DFT results

B interstitial in a monoclinic ZrO2(010) stack sandwiched between TiN(001) electrodes, with 5.5 more O atoms per nm², 1.2 Å from the electrode's outer plane at interface 1, 9.2×10¹³ per cm² by LAK (remark: one site in one model; includes a wider rearrangement of the stack; only its sign was checked against measurements) => electron barrier shift (positive for an increase in effective work function) -0.14 eV
N on O's site in a stack of orthorhombic Hf0.5Zr0.5O2 between W(001) electrodes with 6.0 more O per nm², 1.3 Å from the electrode's outer plane at interface 2, at a site bonded to 1 Hf + 2 W, 7.5×10¹³ per cm² by GGA-PBEsol (remark: one site in one model; only its sign was checked against measurements) => electron barrier shift (positive for an increase in effective work function) 0.04 eV
H at O's lattice site in an m-HfO2(010) stack between TiN(001) electrodes, 1.8 Å from the electrode's outer plane at interface 1, at a site bonded to 3 Hf + 1 Ti, 9.4×10¹³ per cm² by LAK (remark: one site in one model; only its sign was checked against measurements) => electron barrier shift (positive for an increase in effective work function) -0.25 eV
substitutional C at the O site in an amorphous SiO2 stack between TiN(001) electrodes with 1.7 extra O/nm², 2.7 Å from the electrode's outer plane at interface 1, at a site bonded to 2 Si + 1 Ti, 8.6×10¹³ per cm² by HSE (remark: one site in one model; the defect moves or rebonds away from this site; includes another atom's leaving its site; another form of the defect shifts it differently; only its sign was checked against measurements) => electron barrier shift (positive for an increase in effective work function) 0.57 eV
interstitial O in a stack of orthorhombic Hf0.5Zr0.5O2 between TiN(111) electrodes, 1.4 Å from the electrode's outer plane at interface 1, 6.3×10¹³ per cm² by HSE (remark: one site in one model; the oxide holds a little charge at the Fermi level; run without spin; only its sign was checked against measurements) => electron barrier shift (positive for an increase in effective work function) -0.02 eV
Y on Al's site in a stack of amorphous Al2O3 between Mo(110) electrodes with 6.2 more O per nm², 2.4 Å from the electrode's outer plane at interface 1, at a site bonded to 5 O, 8.9×10¹³ per cm² by GGA-PBEsol (remark: one site in one model; only its sign was checked against measurements) => electron barrier shift (positive for an increase in effective work function) 0.04 eV
interstitial H in an amorphous SiO2 stack with Ru(0001) electrodes on both sides and 1.1 extra O per nm², 1.1 Å from the electrode's outer plane at interface 1, 10.5×10¹³ per cm² by LAK (remark: one site in one model; only its sign was checked against measurements) => electron barrier shift (positive for an increase in effective work function) 0.02 eV
Ru on Al's site in a stack of amorphous Al2O3 between Ru(0001) electrodes, 2.0 Å from the electrode's outer plane at interface 1, at a site bonded to 3 O + 2 Ru, 10.5×10¹³ per cm² by HSE (remark: one site in one model; includes a false magnetism of the electrode; only its sign was checked against measurements) => electron barrier shift (positive for an increase in effective work function) 0.43 eV
H interstitial in an Pt(111)/amorphous Al2O3/Pt(111) stack, 1.1 Å from the electrode's outer plane at interface 1, 9.9×10¹³ per cm² by GGA-PBEsol (remark: one site in one model; only its sign was checked against measurements) => electron barrier shift (positive for an increase in effective work function) -0.01 eV
an O vacancy in a stack of amorphous HfO2 between W(110) electrodes with 6.2 more O per nm², 1.4 Å from the electrode's outer plane at interface 2, at a site bonded to 1 Hf + 3 W, 8.8×10¹³ per cm² by LAK (remark: one site in one model; only its sign was checked against measurements) => electron barrier shift (positive for an increase in effective work function) 0.11 eV
O-for-N substitution in the TiN(001)/a-Al2O3/TiN(001) stack, 4.2 Å inside the electrode from interface 1, at a site bonded to 6 Ti, 8.6×10¹³ per cm² by LAK (remark: one site in one model; only its sign was checked against measurements) => electron barrier shift (positive for an increase in effective work function) 0.03 eV
V_O defect in a stack of a-Ta2O5 sandwiched between TiN(001) electrodes, with added O at an areal density of 5.2 nm⁻², 4.2 Å from the electrode's outer plane at interface 2, in the amorphous Ta2O5, at a site bonded to 2 Ta, 8.6×10¹³ per cm² by r²SCAN (remark: one site in one model; only metastable here; only its sign was checked against measurements) => electron barrier shift (positive for an increase in effective work function) 0.01 eV
interstitial H in an amorphous SiO2 stack with Mo(110) electrodes on both sides and 1.8 extra O per nm², 1.0 Å from the electrode's outer plane at interface 1, 8.9×10¹³ per cm² by LAK (remark: one site in one model; only its sign was checked against measurements) => electron barrier shift (positive for an increase in effective work function) 0.03 eV
Ta vacancy in a stack of amorphous HfO2 between TaN(001) electrodes, in the electrode's outer plane at interface 1, at a site bonded to 5 N + 1 O, 8.0×10¹³ per cm² by r²SCAN (remark: one site in one model; the oxide holds a little charge at the Fermi level; only its sign was checked against measurements) => electron barrier shift (positive for an increase in effective work function) 0.09 eV
Cl_O substitutional defect in the TaC(001)/m-HfO2(001)/TaC(001) heterostructure, 2.3 Å from the electrode's outer plane at interface 1, at a site bonded to 2 Hf + 1 Ta, 7.5×10¹³ per cm² by r²SCAN (remark: one site in one model; another form of the defect shifts it differently; includes a wider rearrangement of the stack; only its sign was checked against measurements) => electron barrier shift (positive for an increase in effective work function) 0.37 eV